MnPtNi6 (P4/mmm) by WC => computed electronic band gap 0.00 eV
Zr3Si3N8 (P-6), on the lattice of Ge3Si3N8 by PBE => computed electronic band gap 1.05 eV
PdNi₅Sn₂ (Pmm2, #25) by rSCAN => computed electronic band gap 0.00 eV
ordered CrSe₀.₅Te₀.₅ (P3̄m1, #164) by HSE06 => computed electronic band gap 0.00 eV
HfZrTiSe6, sheet by PBE => computed electronic band gap 0.16 eV
NaLuSe₂ (R3̄m, #166) by HSE06@PBE => computed electronic band gap 2.89 eV
BiCl₃, free-standing 2D crystal, +1.2% biaxial strain in its plane by HSE06@PBE => computed electronic band gap 4.25 eV
ordered Hg₀.₅Zn₀.₅Te (P3m1, #156) by PBE+U => computed electronic band gap 0.00 eV